According to r2SCAN with spin–orbit coupling, holes in CdInPS in R3m has a S (300 K, doping 1e+18 cm⁻³) of 467 μV/K, a S (300 K, doping 1e+19 cm⁻³) of 282 μV/K, a S (300 K, doping 1e+20 cm⁻³) of 138 μV/K and a S (300 K, doping 1e+21 cm⁻³) of 44 μV/K.
At the DFT-r2SCAN level, gallium monoxide in P4₁2₁2 (for T = 600 K) shows a phonon frequency below which 50% of the heat is carried of 50 cm^-1 and a phonon frequency below which 90% of the heat is carried of 172 cm^-1.
At the DFT-r2SCAN level, Li₅NbO₅ in C2/c shows a per-axis rms displacement of Li atoms from equilibrium at 0 K of 0.083 angstrom, a per-axis rms displacement of Nb atoms from equilibrium at 0 K of 0.033 angstrom and a per-axis rms displacement of O atoms from equilibrium at 0 K of 0.059 angstrom.
According to HSE06 with spin–orbit coupling, holes in BiF3 in Pnma has a S (900 K, doping 1e+18 cm⁻³) of 828 μV/K, a S (900 K, doping 1e+19 cm⁻³) of 629 μV/K, a S (900 K, doping 1e+20 cm⁻³) of 431 μV/K and a S (900 K, doping 1e+21 cm⁻³) of 232 μV/K.
At the r2SCAN+U level, CaLaNiFeO₆ in Pc shows a Ca phonon band center of 194 cm^-1, a La phonon band center of 128 cm^-1, a Ni phonon band center of 260 cm^-1, a Fe phonon band center of 319 cm^-1 and an O phonon band center of 373 cm^-1.
At the r2SCAN+U and HSE06 level, Y₂MnCrO₆ in P2₁/c shows an electronic contribution to the dielectric constant of 4.82, an ionic part of the relative permittivity of 11.6, a refractive index of 2.20, a birefringence Δn of 0.088, a reflectance in the transparent region below the gap of 0.140 and an electronic polarizability αe of 14.9 Å³ per formula unit.
At the r2SCAN with spin–orbit coupling level, AgTeO₃ in P2₁/m shows a relaxation-time-normalized electrical conductivity of the undoped crystal along its most conductive axis at 900 K of 0.00047 ×10¹⁸ per Ω m s, an electrical conductivity divided by relaxation time (undoped, second-best conducting axis, 900 K) of 0.00033 ×10¹⁸ per Ω m s and an undoped electrical conductivity over relaxation time along the third principal axis at 900 K of 0.00029 ×10¹⁸ per Ω m s.
At the DFT-r2SCAN level, SrLaMgTaO₆ in Pc shows a r.m.s. amplitude of vibration of oxygen parallel to the a axis at 298 K of 0.083 angstrom, a √⟨u_b²⟩ of O at 298 K of 0.087 angstrom and an rms displacement of O along c at 298 K of 0.084 angstrom.